Computed values

According to BEEF-vdW, on RPBE's structures, 1T-titanium(IV) selenide (0001) has an adsorption energy of OOH by BEEF-vdW of 4.90 eV. At the r2SCAN+U level, BiCo8O4(PO4)3F4 (space group #1) shows a holes' distance to the next band at their edge of 0.14 eV, a holes' least distance to the next band, among the states near their edge of 0.08 eV and a distance from the holes' edge to the other spin's of 0.01 eV. At the r2SCAN level, Ti6Si2B (space group #189) shows a density of 4.48 g/cm³, an energy above competing phases of -21 meV/atom, a cohesive energy of 5.53 eV/atom and a states at Fermi level of 0.51 per eV per atom. At the r2SCAN+rVV10 level, RbTlS4 (111) (space group #125) shows a surface energy of 0.29 J/m².